r2SCAN + spin-orbit coupling gives holes in Ba2YNbO6 (I4/m) a Seebeck coefficient at 300 K and a carrier concentration of 1e+18 cm⁻³ of 775 uV/K, a Seebeck coefficient at 300 K and a carrier concentration of 1e+19 cm⁻³ of 576 uV/K, a Seebeck coefficient at 300 K and a carrier concentration of 1e+20 cm⁻³ of 378 uV/K and a Seebeck coefficient at 300 K and a carrier concentration of 1e+21 cm⁻³ of 182 uV/K.

HSE06 + spin-orbit coupling predicts that electron carriers in cubic NaClO<sub>3</sub> (remark: The electrons are so heavy that they may hop rather than move in bands, which the calculation assumes) has a Seebeck coefficient at 300 K and a carrier concentration of 1e+18 cm⁻³ of -808 uV/K, a Seebeck coefficient at 300 K and a carrier concentration of 1e+19 cm⁻³ of -610 uV/K, a Seebeck coefficient at 300 K and a carrier concentration of 1e+20 cm⁻³ of -411 uV/K and a Seebeck coefficient at 300 K and a carrier concentration of 1e+21 cm⁻³ of -212 uV/K.

HSE06 + spin-orbit coupling predicts that p-type transport in Cu<sub>2</sub>ZnSnS<sub>4</sub> (P-42m) has a Seebeck coefficient at 300 K and a carrier concentration of 1e+18 cm⁻³ of 556 uV/K, a Seebeck coefficient at 300 K and a carrier concentration of 1e+19 cm⁻³ of 361 uV/K, a Seebeck coefficient at 300 K and a carrier concentration of 1e+20 cm⁻³ of 184 uV/K and a Seebeck coefficient at 300 K and a carrier concentration of 1e+21 cm⁻³ of 65 uV/K.

r2SCAN + spin-orbit coupling gives electron carriers in BaPt<sub>2</sub>P<sub>3</sub> (P2<sub>1</sub>/c) (remark: The undoped crystal's own electrons and holes change the coefficient by 10 μV/K or more up to 10¹⁸ per cm³ at 300 K, up to 10²⁰ at 600 K and up to 10²⁰ at 900 K, and the second set's often at heavier doping and lower temperature too. Those values, of which some even have their sign reversed, hang on the gap, and on giving electrons and holes the same relaxation time. r2SCAN usually makes a gap too narrow. HSE06 gives these bands a gap of 0.46 eV) a Seebeck coefficient at 300 K and a carrier concentration of 1e+18 cm⁻³ of -213 uV/K, a Seebeck coefficient at 300 K and a carrier concentration of 1e+19 cm⁻³ of -336 uV/K, a Seebeck coefficient at 300 K and a carrier concentration of 1e+20 cm⁻³ of -172 uV/K and a Seebeck coefficient at 300 K and a carrier concentration of 1e+21 cm⁻³ of -51 uV/K.